Simulation summary

[RPBE//rev-vdW-DF2] dissociation step CF(a) → C(a) + F(a) on Ru(0001) with a pre-existing adlayer of 3.9 O atoms per nm², 1.02 nm² cell: activation barrier from the adsorbed reactant = 1.22 eV, reverse activation barrier from the separately adsorbed products = 1.22 eV, energy of the transition state less that on the clean surface, both relative to the gas = 0.78 eV
[rev-vdW-DF2] the reaction Rh(EtCp)(cod)* → Rh(cyclo[CCH2CH2CHCHCH2CH2CH])(EtCp)* + H* on Rh(211) precovered with 7.9 NH per nm², 1.78 nm² cell, cod: 1,5-cyclooctadiene (remark: this method missed its lab check on clean surfaces' barriers): activation barrier from the adsorbed reactant = 0.65 eV